Task: estimate the DFT-r2SCAN result for cubic LuCu5.
Answer: r2SCAN plasma frequency 4.03 eV, phonon-limited resistivity at 77 K from the Ziman formula (r2SCAN) 4.10 uOhm cm, phonon-limited (1/ρ)(dρ/dT) at T = 300 K from r2SCAN 0.35 % per K, τ_Drude(300 K) 12.9 fs, ρ_max/ρ_min over crystal directions in r2SCAN 1 and minimum over directions of the r2SCAN phonon-limited resistivity ρ at 300 K 23.39 uOhm cm

Task: estimate the DFT-r2SCAN result for SrCu4Sb2 (R-3m).
Answer: V/N 19.4 Å3/atom